YInO3 (R32) | SevenNet-l3i5+D3(BJ) (machine-learned potential) | elastic constant C44: 56.66 GPa | Poisson's ratio (Hill average): 0.331 | longitudinal speed of sound in a polycrystal: 6.052 km/s | transverse speed of sound in a polycrystal: 3.042 km/s | elastic Debye temperature: 422.6 K
BaSrIn4Bi4 (P-3m1) | PET-OMat-S (machine-learned potential) | elastic constant C44: 14.25 GPa
Si3C2Ge (P3m1) | PET-OMat-S (machine-learned potential) | elastic constant C44: 43.57 GPa | Poisson's ratio (Hill average): 0.324 | Vickers hardness (empirical estimate): 8.032 GPa | longitudinal speed of sound in a polycrystal: 7.333 km/s | transverse speed of sound in a polycrystal: 3.740 km/s | elastic Debye temperature: 528.4 K
HfZr3C3N (R3m) | PET-OMat-S (machine-learned potential) | elastic constant C44: 166.8 GPa | Poisson's ratio (Hill average): 0.209 | longitudinal speed of sound in a polycrystal: 7.332 km/s | transverse speed of sound in a polycrystal: 4.449 km/s | elastic Debye temperature: 626.9 K
ordered CdTe0.5S0.5 (P4/mmm) | r²SCAN | elastic constant C44: 27.98 GPa | Poisson's ratio (Hill average): 0.296 | longitudinal speed of sound in a polycrystal: 4.016 km/s | transverse speed of sound in a polycrystal: 2.161 km/s | elastic Debye temperature: 247.3 K
Mg3InAlO6 (R3m) | SevenNet-l3i5 (machine-learned potential) | elastic constant C44: 50.69 GPa | Poisson's ratio (Hill average): 0.320 | longitudinal speed of sound in a polycrystal: 7.170 km/s | transverse speed of sound in a polycrystal: 3.688 km/s | elastic Debye temperature: 539.8 K
ordered Si0.5Sn0.5 (P-3m1) | GFN1-xTB (tight binding) | elastic constant C44: 10.70 GPa
rhombohedral GeSe (R3m) | LDA | elastic constant C44: 49.38 GPa | Poisson's ratio (Hill average): 0.216 | longitudinal speed of sound in a polycrystal: 4.218 km/s | transverse speed of sound in a polycrystal: 2.538 km/s | elastic Debye temperature: 301.1 K